Simulation summary

a shorted capacitor of tetragonal (P4mm) KNbO3 (001) between Ag(001) electrodes, 16 cation planes thick, ending in NbO2 below and KO above, fcc Ag strained to fit the film, abrupt single-domain model, polarized toward the top interface; r2SCAN+rVV10 (remark: the same calculation in HSE06 missed its lab check; sensitive to the k-mesh; carriers spilled into the film in r2SCAN+rVV10, so barriers and fields reflect a pinned band edge, not the interface); n-type SBH (polarization away from the interface): -0.60 eV; electron barrier Φ_e at the interface with positive bound polarization charge: 0.67 eV; E_F − E_V at the interface that the polarisation points away from: 2.59 eV; Schottky barrier for holes Φ_Bp (P toward the contact): 1.32 eV
zero-bias MIM junction of FE Hf₀.₅Zr₀.₅O₂(001) (Pca2_1) with W(110) on both sides, 8 cation planes thick, ordered alloy, bcc W strained to fit the film, abrupt single-domain model, polarization counted from cubic fluorite, with 1/2 N added for each outermost cation at its top interface, polarized toward the top interface; PBEsol with a finer k-mesh on r2SCAN+rVV10 geometries (remark: the same calculation in HSE06 missed its lab check); n-type SBH (polarization away from the interface): 1.38 eV; electron barrier Φ_e at the interface with positive bound polarization charge: 1.59 eV; E_F − E_V at the interface that the polarisation points away from: 2.66 eV; Schottky barrier for holes Φ_Bp (P toward the contact): 2.45 eV
short-circuited Mo/o-Hf₀.₅Zr₀.₅O₂/Mo heterostructure (polar Pca2_1 phase, all layers (111)-oriented), 6 cation planes thick, ordered alloy, bcc Mo strained to fit the film, abrupt single-domain model, polarization counted from cubic fluorite; r2SCAN+rVV10 (remark: the same calculation in HSE06 missed its lab check; the electrode is strained by up to 7.2%); n-type SBH (polarization away from the interface): 0.89 eV; electron barrier Φ_e at the interface with positive bound polarization charge: 1.20 eV; E_F − E_V at the interface that the polarisation points away from: 3.72 eV; Schottky barrier for holes Φ_Bp (P toward the contact): 3.40 eV
wurtzite-structured Al₀.₆₇Sc₀.₃₃N(0001) thin film with hafnium (0001) top and bottom electrodes shorted together, 8 cation planes thick, ordered alloy with zigzag chains of the rarer cation, hcp Hf strained to fit the film, single domain; PBEsol in Quantum ESPRESSO on r2SCAN+rVV10 geometries (remark: the same calculation in HSE06 missed its lab check; an interface reacted; a band edge is near the Fermi level in r2SCAN+rVV10, so carriers may spill into the film); n-type SBH (polarization away from the interface): -0.01 eV; electron barrier Φ_e at the interface with positive bound polarization charge: 0.67 eV; E_F − E_V at the interface that the polarisation points away from: 2.73 eV; Schottky barrier for holes Φ_Bp (P toward the contact): 2.05 eV
shorted metal-ferroelectric-metal structure of Pca2_1 Hf₀.₅Zr₀.₅O₂(001) with N-terminated NbN(111) as top and bottom electrodes, 8 cation planes thick, ordered alloy, rock-salt NbN strained to fit the film, abrupt single-domain model, polarization counted from cubic fluorite; TASK on r2SCAN+rVV10 geometries (remark: the same calculation in HSE06 missed its lab check; an electrode reconstructed); n-type SBH (polarization away from the interface): 2.42 eV; electron barrier Φ_e at the interface with positive bound polarization charge: 3.99 eV; E_F − E_V at the interface that the polarisation points away from: 3.00 eV; Schottky barrier for holes Φ_Bp (P toward the contact): 1.44 eV
tetragonal (P4mm) BaTiO₃(001) sandwiched between RuO₂-terminated SrRuO₃(001) electrodes under short-circuit conditions, 17 cation planes thick, ending in BaO, at -1% biaxial strain, cubic perovskite SrRuO3 strained to fit the film, abrupt single-domain model; RPBE on r2SCAN+rVV10 geometries (remark: the same calculation in HSE06 missed its lab check; sensitive to spin; a band edge is near the Fermi level in r2SCAN+rVV10, so carriers may spill into the film); n-type SBH (polarization away from the interface): 0.95 eV; electron barrier Φ_e at the interface with positive bound polarization charge: 0.03 eV; E_F − E_V at the interface that the polarisation points away from: 0.97 eV; Schottky barrier for holes Φ_Bp (P toward the contact): 1.88 eV
shorted metal-ferroelectric-metal structure of Pca2_1 Hf₀.₅Zr₀.₅O₂(001) with O-terminated RuO₂(100) as top and bottom electrodes, 8 cation planes thick, ordered alloy, rutile RuO2 strained to fit the film, abrupt single-domain model, polarization counted from cubic fluorite; RPBE on r2SCAN+rVV10 geometries (remark: the same calculation in HSE06 missed its lab check; sensitive to spin; the film became distorted at an interface); n-type SBH (polarization away from the interface): 3.34 eV; electron barrier Φ_e at the interface with positive bound polarization charge: 1.88 eV; E_F − E_V at the interface that the polarisation points away from: 0.79 eV; Schottky barrier for holes Φ_Bp (P toward the contact): 2.25 eV
a shorted capacitor of tetragonal (P4mm) PbTiO3 (001) between RuO2-ended SrRuO3(001) electrodes, 25 cation planes thick, ending in PbO, cubic perovskite SrRuO3 strained to fit the film, abrupt single-domain model; HSE06 band edges on the r2SCAN+rVV10 line-up (remark: this method missed its lab check; carriers spilled into the film in r2SCAN+rVV10, so barriers and fields reflect a pinned band edge, not the interface); n-type SBH (polarization away from the interface): 1.84 eV; electron barrier Φ_e at the interface with positive bound polarization charge: 0.44 eV; E_F − E_V at the interface that the polarisation points away from: 1.06 eV; Schottky barrier for holes Φ_Bp (P toward the contact): 2.46 eV
(0001)-oriented wurtzite ZnO between shorted (111)-oriented platinum electrodes, 8 cation planes thick, fcc Pt strained to fit the film, abrupt single-domain model; RPBE on r2SCAN+rVV10 geometries (remark: the same calculation in HSE06 missed its lab check; carriers spilled into the film in r2SCAN+rVV10, so barriers and fields reflect a pinned band edge, not the interface); n-type SBH (polarization away from the interface): -0.26 eV; electron barrier Φ_e at the interface with positive bound polarization charge: 0.34 eV; E_F − E_V at the interface that the polarisation points away from: 1.17 eV; Schottky barrier for holes Φ_Bp (P toward the contact): 0.57 eV
a shorted capacitor of tetragonal (P4mm) PbTiO3 (001) between V(001) electrodes, 16 cation planes thick, ending in TiO2 below and PbO above, bcc V strained to fit the film, abrupt single-domain model, polarized toward the top interface; HSE06 band edges on the r2SCAN+rVV10 line-up (remark: this method missed its lab check; the electrode is strained by up to 7.9%; carriers spilled into the film in r2SCAN+rVV10, so barriers and fields reflect a pinned band edge, not the interface); n-type SBH (polarization away from the interface): 0.41 eV; electron barrier Φ_e at the interface with positive bound polarization charge: 0.52 eV; E_F − E_V at the interface that the polarisation points away from: 2.55 eV; Schottky barrier for holes Φ_Bp (P toward the contact): 2.44 eV
a shorted capacitor of wurtzite AlN (0001) between Pt(001) electrodes, 8 cation planes thick, fcc Pt strained to fit the film, abrupt single-domain model; TASK on r2SCAN+rVV10 geometries (remark: the same calculation in HSE06 missed its lab check); n-type SBH (polarization away from the interface): 4.35 eV; electron barrier Φ_e at the interface with positive bound polarization charge: 4.55 eV; E_F − E_V at the interface that the polarisation points away from: 1.66 eV; Schottky barrier for holes Φ_Bp (P toward the contact): 1.46 eV
zero-bias MIM junction of FE Hf₀.₅Zr₀.₅O₂(111) (Pca2_1) with Ru(0001) on both sides, 6 cation planes thick, ordered alloy, hcp Ru strained to fit the film, abrupt single-domain model, polarization counted from cubic fluorite, with 1 O removed for each outermost cation at its top interface, polarized toward the top interface; LDA on r2SCAN+rVV10 geometries (remark: the same calculation in HSE06 missed its lab check); n-type SBH (polarization away from the interface): 1.41 eV; electron barrier Φ_e at the interface with positive bound polarization charge: 1.17 eV; E_F − E_V at the interface that the polarisation points away from: 2.54 eV; Schottky barrier for holes Φ_Bp (P toward the contact): 2.78 eV
a shorted capacitor of tetragonal (P4mm) BaTiO3 (001) between Ir(001) electrodes, 16 cation planes thick, ending in TiO2 below and BaO above, fcc Ir strained to fit the film, abrupt single-domain model, polarized away from the top interface; PBEsol on r2SCAN+rVV10 geometries (remark: the same calculation in HSE06 missed its lab check; carriers spilled into the film in r2SCAN+rVV10, so barriers and fields reflect a pinned band edge, not the interface); n-type SBH (polarization away from the interface): -0.10 eV; electron barrier Φ_e at the interface with positive bound polarization charge: -0.25 eV; E_F − E_V at the interface that the polarisation points away from: 1.92 eV; Schottky barrier for holes Φ_Bp (P toward the contact): 2.06 eV
(0001)-oriented wurtzite AlN between shorted (111)-oriented gold electrodes, 8 cation planes thick, fcc Au strained to fit the film, abrupt single-domain model; r2SCAN+rVV10 (remark: the same calculation in HSE06 missed its lab check; the electrode is strained by up to 6.6%); n-type SBH (polarization away from the interface): 4.10 eV; electron barrier Φ_e at the interface with positive bound polarization charge: 2.99 eV; E_F − E_V at the interface that the polarisation points away from: 0.80 eV; Schottky barrier for holes Φ_Bp (P toward the contact): 1.90 eV
MFM capacitor at 0 V (ferroelectric: tetragonal P4mm PbTiO₃ (001), both electrodes: Pt (001)), 17 cation planes thick, ending in PbO, fcc Pt strained to fit the film, abrupt single-domain model, with La in place of all the outermost cations at its top interface, polarized away from the top interface; LDA on r2SCAN+rVV10 geometries (remark: the same calculation in HSE06 missed its lab check; a band edge is near the Fermi level in r2SCAN+rVV10, so carriers may spill into the film); n-type SBH (polarization away from the interface): 1.45 eV; electron barrier Φ_e at the interface with positive bound polarization charge: 0.69 eV; E_F − E_V at the interface that the polarisation points away from: 0.16 eV; Schottky barrier for holes Φ_Bp (P toward the contact): 0.92 eV
MFM capacitor at 0 V (ferroelectric: tetragonal P4mm BaTiO₃ (001), both electrodes: Pt (001)), 21 cation planes thick, ending in TiO2, fcc Pt strained to fit the film, abrupt single-domain model; RPBE on r2SCAN+rVV10 geometries (remark: the same calculation in HSE06 missed its lab check; carriers spilled into the film in r2SCAN+rVV10, so barriers and fields reflect a pinned band edge, not the interface); n-type SBH (polarization away from the interface): 0.28 eV; electron barrier Φ_e at the interface with positive bound polarization charge: -0.25 eV; E_F − E_V at the interface that the polarisation points away from: 1.61 eV; Schottky barrier for holes Φ_Bp (P toward the contact): 2.15 eV
(0001)-oriented wurtzite Al₀.₆₇Sc₀.₃₃N between shorted (111)-oriented aluminum electrodes, 8 cation planes thick, ordered alloy with zigzag chains of the rarer cation, fcc Al strained to fit the film, abrupt single-domain model, with 1 N removed and 1 O added for each outermost cation at its top interface, polarized away from the top interface; PBEsol on r2SCAN+rVV10 geometries (remark: the same calculation in HSE06 missed its lab check); n-type SBH (polarization away from the interface): 0.40 eV; electron barrier Φ_e at the interface with positive bound polarization charge: 0.86 eV; E_F − E_V at the interface that the polarisation points away from: 2.51 eV; Schottky barrier for holes Φ_Bp (P toward the contact): 2.06 eV
(0001)-oriented wurtzite Al₀.₆₇Sc₀.₃₃N between shorted (111)-oriented platinum electrodes, 8 cation planes thick, ordered alloy with zigzag chains of the rarer cation, at -1% biaxial strain, fcc Pt strained to fit the film, abrupt single-domain model; r2SCAN+rVV10 (remark: the same calculation in HSE06 missed its lab check); n-type SBH (polarization away from the interface): 2.00 eV; electron barrier Φ_e at the interface with positive bound polarization charge: 2.36 eV; E_F − E_V at the interface that the polarisation points away from: 1.46 eV; Schottky barrier for holes Φ_Bp (P toward the contact): 1.10 eV
TiN(001)/P4mm-KNbO₃(001)/TiN(001) capacitor under short-circuit boundary conditions, 17 cation planes thick, ending in KO, rock-salt TiN strained to fit the film, abrupt single-domain model, polarity named as it started; PBEsol on r2SCAN+rVV10 geometries (remark: the same calculation in HSE06 missed its lab check; the electrode is strained by up to 6.0%; the film lost most of its polarization as it relaxed; carriers spilled into the film in r2SCAN+rVV10, so barriers and fields reflect a pinned band edge, not the interface; rough, as the potential in the film isn't linear); n-type SBH (polarization away from the interface): -0.51 eV; electron barrier Φ_e at the interface with positive bound polarization charge: -0.50 eV; E_F − E_V at the interface that the polarisation points away from: 2.03 eV; Schottky barrier for holes Φ_Bp (P toward the contact): 2.01 eV
zero-bias MIM junction of FE HfO₂(001) (Pca2_1) with Pd(111) on both sides, 8 cation planes thick, fcc Pd strained to fit the film, abrupt single-domain model, polarization counted from cubic fluorite; RPBE on r2SCAN+rVV10 geometries (remark: the same calculation in HSE06 missed its lab check; the electrode is strained by up to 5.3%; an electrode reconstructed); n-type SBH (polarization away from the interface): 2.63 eV; electron barrier Φ_e at the interface with positive bound polarization charge: 3.01 eV; E_F − E_V at the interface that the polarisation points away from: 1.97 eV; Schottky barrier for holes Φ_Bp (P toward the contact): 1.59 eV
metal–ferroelectric–metal stack (P4mm KNbO₃ (001) film, CoAl (001) electrodes with Co termination, short-circuited), 17 cation planes thick, ending in KO, CsCl-type CoAl strained to fit the film, abrupt single-domain model; r2SCAN+rVV10 (remark: the same calculation in HSE06 missed its lab check; sensitive to spin; carriers spilled into the film in r2SCAN+rVV10, so barriers and fields reflect a pinned band edge, not the interface); n-type SBH (polarization away from the interface): 0.68 eV; electron barrier Φ_e at the interface with positive bound polarization charge: -0.08 eV; E_F − E_V at the interface that the polarisation points away from: 1.29 eV; Schottky barrier for holes Φ_Bp (P toward the contact): 2.06 eV
a shorted capacitor of wurtzite Zn0.67Mg0.33O (0001) between N-ended TaN(111) electrodes, 8 cation planes thick, ordered alloy with zigzag chains of the rarer cation, rock-salt TaN strained to fit the film, abrupt single-domain model; HSE06 band edges on the r2SCAN+rVV10 line-up (remark: this method missed its lab check; an electrode reconstructed; sensitive to the k-mesh; carriers spilled into the film in r2SCAN+rVV10, so barriers and fields reflect a pinned band edge, not the interface); n-type SBH (polarization away from the interface): -0.23 eV; electron barrier Φ_e at the interface with positive bound polarization charge: 0.36 eV; E_F − E_V at the interface that the polarisation points away from: 3.69 eV; Schottky barrier for holes Φ_Bp (P toward the contact): 3.10 eV
shorted metal-ferroelectric-metal structure of Pca2_1 HfO₂(001) with Ta-terminated TaC(111) as top and bottom electrodes, 8 cation planes thick, rock-salt TaC strained to fit the film, abrupt single-domain model, polarization counted from cubic fluorite; HSE06 band edges on the r2SCAN+rVV10 line-up (remark: this method missed its lab check); n-type SBH (polarization away from the interface): 1.81 eV; electron barrier Φ_e at the interface with positive bound polarization charge: 2.43 eV; E_F − E_V at the interface that the polarisation points away from: 4.36 eV; Schottky barrier for holes Φ_Bp (P toward the contact): 3.74 eV
(0001)-oriented wurtzite Al₀.₆₇Sc₀.₃₃N between short-circuited zirconium-terminated ZrN(111) electrodes, 8 cation planes thick, ordered alloy with zigzag chains of the rarer cation, rock-salt ZrN strained to fit the film, abrupt single-domain model; RPBE on r2SCAN+rVV10 geometries (remark: the same calculation in HSE06 missed its lab check; a band edge may be pinned at the Fermi level); n-type SBH (polarization away from the interface): 0.70 eV; electron barrier Φ_e at the interface with positive bound polarization charge: 0.29 eV; E_F − E_V at the interface that the polarisation points away from: 2.16 eV; Schottky barrier for holes Φ_Bp (P toward the contact): 2.57 eV